Computed values

## Nb6CN5 in P-3m1
PET-OMat-S (machine-learned potential) results
lowest Γ-point phonon frequency excluding acoustic modes (imaginary reported as negative): 86.14 cm-1

## TiNbVBi in I4/mmm, #139
r2SCAN results
remark: without LO-TO splitting
top zone-centre optical mode: 255 cm-1

## Sr2Ag in Pnnm, #58, pressure: 4 GPa
OFR2 results
DOS near EF (about ±0.2 eV): 0.743 states/eV per atom

## Pb5SnS2Te4 in Pm, #6
r2SCAN results
lowest Γ-point phonon frequency excluding acoustic modes (imaginary reported as negative): 31.47 cm-1

## CsRbPdH4 in P-4n2, #118
PBEsol results
cell volume per atom: 22.0 Å³/atom

## Be2Zn3S2Se3 in R3m
PET-OMAD-S (machine-learned potential) results
cell volume per atom: 19.0 Å³/atom

## Sn2PtS6 in P-3m1, #164
r2SCAN+rVV10 results
theoretical density: 5.335 g/cm³
mean nearest-neighbour distance: 2.509 Å
lattice parameter a: 3.619 Å
lattice constant c: 17.14 Å
average of the 3 shortest interatomic distances from the S site: 2.509 Å

## Ca2VNi2 in C2/m, #12
LDA results
remark: doubtful: it includes the strain energy of another functional's geometry
formation enthalpy: 0.08 eV/atom

## Al4CO4 in Cmc2_1, #36, biaxial ε∥ = +0.5%, (001) plane
r2SCAN results
lowest Γ-point phonon frequency excluding acoustic modes (imaginary reported as negative): 159.5 cm-1
average high-frequency dielectric constant: 3.147
orientationally averaged refractive index in the long-wavelength limit: 1.774
experiment: unstrained Al4CO4 (orthorhombic): refractive index = 2.01 (at 589 nm, greatest principal value)

## Lu3CuO6 in P-1, #2
PBEsol results
Debye temperature from elastic constants: 401.1 K

## CdZn4S4Se in Imm2, on the lattice of MgZn4S4Se
HSE06 results
calculated band gap: 2.76 eV

## SrMoF6 in I4/m, #87
r2SCAN results
formation enthalpy: -3.26 eV/atom